Simulation summary

| Compound | Symmetry | System | Method | Surface formation energy [J m⁻²] |
|---|---|---|---|---|
| tetragonal Al2NiNb(100) surface | I-4m2 | 7.6 Å film | DFT (PBE) | 1.8 |
| orthorhombic InAuPdPt(110) surface | Pmm2 | 4.8 Å film | PET-MAD-S 1.6 (machine-learned potential) | 1.1 |
| orthorhombic Pb5S3Se2(100) surface | Imm2 | 8.6 Å film | DFT (PBE) | 0.2 |
| rock-salt LaTe(001) surface | Fm-3m | 13.0 Å film | PET-OMat-S (machine-learned potential) | 0.3 |